Simulation summary

formula & space group & system & functional & mean outward NN displacement Δr around the defect [Å] & largest atomic shift in the host crystal [Å] \\
\hline
hexagonal Cd$_3$SeTe$_2$ & P6$_3$mc, no. 186 & neutral Se vacancy, 36-atom cell & PBE & 0.039 & 0.867 \\
monoclinic Nb$_6$AsP$_5$ & C2, no. 5 & neutral P vacancy (site 2 of 3), 36-atom cell & PBE & 0.023 & 0.052 \\
Zr2CuSe4 & I41/amd & neutral Cu vacancy, 28-atom cell & PBEsol & -0.052 & 0.064 \\
monoclinic ordered InP$_{0.8}$As$_{0.2}$ & Cm, no. 8 & neutral In vacancy (site 4 of 5), 30-atom cell & r²SCAN & -0.160 & 0.206 \\
tetragonal ordered W$_{0.6}$Mo$_{0.4}$ & I4/mmm, no. 139 & neutral Mo-on-W antisite (next to 8 W), 25-atom cell & PBEsol & -0.003 & 0.003 \\
hexagonal BaAlGe & P$\bar{6}$m2, no. 187 & neutral Al vacancy, 24-atom cell & r²SCAN & -0.075 & 0.155 \\
Laves phase CsBi2 & Fd-3m & neutral Bi vacancy, 24-atom cell & r²SCAN & 0.123 & 0.175 \\
tetragonal ordered In$_{0.5}$Al$_{0.5}$P & P$\bar{4}$m2, no. 115 & neutral P-on-Al antisite, 32-atom cell & PBEsol & 0.027 & 0.036 \\
rhombohedral Bi$_2$Te$_2$Se & R3m, no. 160 & neutral Bi vacancy (next to 6 Te), 35-atom cell & PBE+D3(BJ) & -0.095 & 0.156 \\
ZnN2H4Se & P21 & neutral Zn-on-Se antisite, 32-atom cell & PBEsol & 0.043 & 0.224 \\
rhombohedral Ba$_2$CuO$_2$Br & R$\bar{3}$m, no. 166 & neutral Ba vacancy, 24-atom cell & PBEsol & 0.402 & 0.402 \\
orthorhombic NbPS & Immm, no. 71 & neutral P vacancy, 30-atom cell & PBEsol & -0.012 & 0.222 \\
C15 Pt$_2$Y & - & neutral Pt-on-Y antisite, 24-atom cell & LDA & -0.054 & 0.339 \\
monoclinic ordered Sn$_{0.25}$Ge$_{0.75}$S & Pm, no. 6 & neutral Sn-on-Ge antisite (site 3 of 3), 32-atom cell & rev-vdW-DF2 & 0.106 & 0.118 \\
hawleyite (cadmium monosulfide) & - & neutral S vacancy, 32-atom cell & PBEsol & -0.419 & 0.419 \\
B2PN & P-4m2 & neutral P-on-N antisite, 32-atom cell & r²SCAN & 0.250 & 0.254 \\
orthorhombic KNaLi$_2$Te$_2$ & Pmma, no. 51 & neutral K vacancy, 24-atom cell & PBEsol & -0.044 & 0.187 \\
LiNbO3-type TiFeO$_3$ & - & neutral O vacancy, 40-atom cell & PBE & 0.007 & 0.253 \\
ZrSiC2 & Pmc21 & neutral Si vacancy, 32-atom cell & PBE & 0.013 & 1.203 \\
monoclinic PdNiGeSi & P2$_1$/m, no. 11 & neutral Ge vacancy, 32-atom cell & PBEsol & 0.009 & 0.095 \\
Ba2TiSnO6 & Amm2 & neutral Ba vacancy, 30-atom cell & PBEsol & 0.064 & 0.115 \\
rhombohedral cesium dichloroiodate (CsICl$_2$) & R$\bar{3}$m, no. 166 & neutral Cl vacancy, 32-atom cell & LDA & -0.147 & 0.147 \\
rhombohedral ordered Sc$_{0.5}$Al$_{0.5}$N & R$\bar{3}$m, no. 166 & neutral Sc vacancy, 28-atom cell & PBE & 0.086 & 0.092 \\
cubic Sr$_4$SiIBr$_3$ & P$\bar{4}$3m, no. 215 & neutral Sr vacancy, 36-atom cell & LDA & 0.935 & 2.472 \\
monoclinic ordered AlP$_{0.75}$As$_{0.25}$ & Cm, no. 8 & neutral P vacancy (site 3 of 3), 32-atom cell & PBEsol & -0.177 & 0.623 \\
rhombohedral ordered In$_{1.5}$Ga$_{0.5}$O$_3$ & R3, no. 146 & neutral In vacancy (site 1 of 3), 40-atom cell & PBEsol & 0.153 & 0.277 \\
rhombohedral sodium bismuth disulfide (NaBiS$_2$) & R$\bar{3}$m, no. 166 & neutral Na vacancy, 28-atom cell & PBE & 0.092 & 0.113 \\
cubic Na$_2$Zn$_3$Te$_4$ & P$\bar{4}$3m, no. 215 & neutral Na vacancy (site 1 of 2), 36-atom cell & PBEsol & -0.379 & 0.379 \\
WMoN2 & P63/mmc & neutral N vacancy, 32-atom cell & r²SCAN & -0.039 & 0.049 \\
tetragonal RuNiAl$_3$ & I4mm, no. 107 & neutral Ru-on-Ni antisite, 25-atom cell & PBEsol & 0.003 & 0.060 \\
rhombohedral Au$_5$CuSn$_6$ & R$\bar{3}$, no. 148 & neutral Au vacancy (site 3 of 3), 24-atom cell & r²SCAN & -0.097 & 0.181 \\
rhombohedral AlBAsSb & R3m, no. 160 & neutral Al-on-B antisite, 28-atom cell & r²SCAN & 0.264 & 0.270 \\